Calculated properties

Q: What does PET-OMat-S (machine-learned potential) give for TiTaNi3Al3 (R3m)?
A: The incompressibility is 145 GPa.

Q: What does MACE-MPA-0 (machine-learned potential) give for Si2CO6 (C2)?
A: The volume is 11 A^3/atom.

Q: What does DFT-LDA give for In2AlGaO6 (R3) (+2.25% shear, axes [1-100] and [0001]) (remark: doubtful)?
A: The directional harmonic mean hole mass ⟨1/m_h*⟩⁻¹ is 1.549 m₀.

Task: estimate the r2SCAN meta-GGA result for Mg2ZnO3 (P-3m1) (+0.8% uniaxial strain along [1-100]).
Answer: theoretical band-gap energy 3.8 eV